At the r2SCAN meta-GGA level, P on Ni sites at the coincidence-matched interface of N-terminated wurtzite AlN(0001̄) with NiAl(110) (substituting on the most compressed Ni site, one solute atom per 0.93 nm², matched at 8:11 surface cells, rotated by 12.4°, AlN strained by 3.7% and -2.7%) (remark: not checked against measurements; an idealized interface, with no sites tried inside the AlN) shows an energy of the segregated solute minus that of the solute on a substitutional site in bulk NiAl of -2.02 eV.
At the DFT (PBEsol) level, zinc substituting for nickel at the Σ9 (221)[11̄0] symmetric tilt grain boundary in CsCl-type NiAl (solute concentration at the boundary of 1 atom/0.74 nm²) (remark: not checked against measurements) shows a solute binding energy at the most stable site relative to a substitutional site in bulk NiAl, negative if bound of -0.76 eV.
At the r2SCAN meta-GGA level, W on the Al site at the coincidence interface between NiAl(110) and O-terminated α-quartz SiO₂(0001) (solute coverage 1 atom per 1.74 nm², 15:8 coincidence cell, 30° rotation, SiO₂ strained 2.9% and 0.8%) (remark: not checked against measurements; an idealized interface, with no sites tried inside the SiO2; the partner has distorted) shows a solute binding energy at the most stable site relative to a substitutional site in bulk NiAl, negative if bound of -0.71 eV.
At the r2SCAN meta-GGA level, Ta_Al at the NiAl(110)//Ru(0001) CSL interface (in place of the most compressed Al, solute density 1 per 0.93 nm², commensurate at 8:15 surface cells, rotated through 30°, Ru lattice strained by -0.2% and -2.2%) (remark: not checked against measurements; an idealized interface, with no sites tried inside the Ru) shows an energy of the segregated solute minus that of the solute on a substitutional site in bulk NiAl of -0.05 eV.
According to r2SCAN meta-GGA, Ti-for-Ni substitution at the CSL interface of NiAl(110) and 3C-SiC(111) (Si-terminated) (solute occupying an Ni site 0.9 Å from the interface plane, one per 1.16 nm², surface cells matched 10:14, rotated by 10.9°, SiC strained 1.4% and -0.6%) (remark: not checked against measurements; an idealized interface, with no sites tried inside the SiC) has an energy of the segregated solute minus that of the solute on a substitutional site in bulk NiAl of -1.43 eV.
According to RPBE+D4, Cu substituting for Al at the coincidence interface of NiAl(110) with two sheets of graphene (one solute atom per 1.04 nm², matched at 9:20 surface cells, rotated by 30°, graphene strained by 0.8% and -1.2%) (remark: not checked against measurements; an idealized interface, with no sites tried inside the graphene) has a solute binding energy at the most stable site relative to a substitutional site in bulk NiAl, negative if bound of 0.18 eV.